Computed values

- bare monoclinic HfO2(001), C atom (bonded to 3 H and Al; one of 2 alike) of intact adsorbed AlMe2(OiPr), coverage 0.95 per nm²: HSE06 ΔSCF on r²SCAN+rVV10 geometries (remark: its lab check passed, but had no case like this; the surface is metastable, as it has a lower form; at best metastable, as a reacted form is lower; a bond of the surface opens) C 1s binding energy (referenced to the vacuum level of the adsorbate-free surface, calibrated to one measured line) 288.53 eV
- α-cristobalite SiO2(101) with 4.9 single silanols per nm², C atom (in C4H10BO2; bonded to 2 H, O and C; one of 2 alike) of the adsorbed product of the step O-H* + B(OEt)3 → O-B(OEt)2* + EtOH, coverage 0.61 per nm²: PBEsol ΔSCF on r²SCAN+rVV10 geometries (remark: its lab check passed, but had no case like this; the product may have lower forms) C 1s binding energy (referenced to the vacuum level of the adsorbate-free surface, calibrated to one measured line) 291.87 eV